Calculated properties

1. tetragonal cadmium indate (I41/amd), carbon dopant on an oxygen site, 1 in 16: PBEsol+D3(BJ) (remark: doubtful: the moment doesn't fit the electron count, so bands are partly filled on this k-mesh) net spin moment of the cell 2.111 μB, largest spin moment on one atom 1.359 μB
2. triclinic BiCrS3 (P-1), tin dopant on a bismuth site, 1 in 6: r2SCAN (remark: doubtful: the moment doesn't fit the electron count, so bands are partly filled on this k-mesh) net spin moment of the cell 17.14 μB, largest spin moment on one atom 2.945 μB
3. rhombohedral bismuth ferrite (R3c), tantalum dopant on an iron site, 1 in 6: PBEsol (remark: doubtful: the cell isn't fully relaxed) net spin moment of the cell 4.253 μB, largest spin moment on one atom 3.508 μB
4. TaB (Cmcm), Ti substituting for Ta, 1 in 14: r²SCAN+SOC (remark: doubtful: it includes the strain energy of another functional's geometry) substitution energy -0.36 eV
5. rhombohedral Hf2ZnN (R-3m): LDA density of states within about 0.2 eV of the Fermi level 0.438 states/eV per atom, mean Fermi velocity 4.232 10⁵ m/s
6. Cr2C (R-3m), P substituting for C, 14.3% P: HSE12s density of states within about 0.4 eV of the Fermi level 0.495 states/eV per atom
7. Zr4BTe4 (C2/m), (010) surface, 7.5 Å film: PET-OMAD-S (machine-learned potential) surface energy 1.20 J/m2
8. tetragonal Sc2Rh5B2Si (P4/mbm), carbon dopant on a boron site, 1 in 8: r2SCAN lattice constant a 9.082 Å, lattice constant c 3.116 Å, mean distance from the doped site to its 6 nearest neighbours 2.185 Å, change in volume per atom -0.154 %